{"formula": "barium calcium tungstate (Ba2CaWO6)", "sg": "Fm-3m, No. 225", "xc": "GGA-PBE", "shear modulus of elasticity [GPa]": 61, "Young's modulus E [GPa]": 156}